Computed values

silicon-I, Ga–C defect pair (Ga_Si–C_i), charge 0, spin 1/2, about C2v symmetry, nucleus: Si with 1 C at 1.82 Å and 3 Si at 2.33 to 2.46 Å, 1.82 Å from the atom with the most spin, mean of 2 alike by DFT-HSE06 -> integrated spin magnetization in the atom's Voronoi volume 0.011 electrons, atomic s spin population ρs (PAW sphere) -0.004 electrons, p-orbital spin population in the atom's PAW sphere -0.012 electrons, atomic d spin population ρd (PAW sphere) 0.013 electrons